Simulation summary

Crystal & Case & Theory & Remark & Result \\
\hline
indium gallium oxide (amorphous, 1 In per 5 Ga) & O atom (bonded to 1 In and 2 Ga; 3.40 Å from the defect) at an O vacancy (charge 0; the missing O was bonded to 3 Ga; nearest metals Ga at 1.4 Å, Ga at 1.7 Å, Ga at 2.1 Å, Ga at 3.1 Å and Ga at 3.6 Å) & HSE06 on r²SCAN geometries & such values missed their lab check; a learned potential made the glass & oxygen-17 quadrupolar coupling C_Q 5.45 MHz \\
OH-terminated α-cristobalite SiO$_2$(101) with 4.9 single Si-OH groups per nm² & band of the torsion of OH bonded to Si (one mode per cell) at the reacting site after the step O-HfCl3* + MeNH2 → O-HfCl2(NHMe)* + HCl (earlier: HfCl4 binds at O-H and loses Cl as HCl), 1.6 nm² cell & rev-vdW-DF2 & such values missed their lab check in r2SCAN+rVV10; the product may have lower forms & harmonic frequency 844 1/cm \\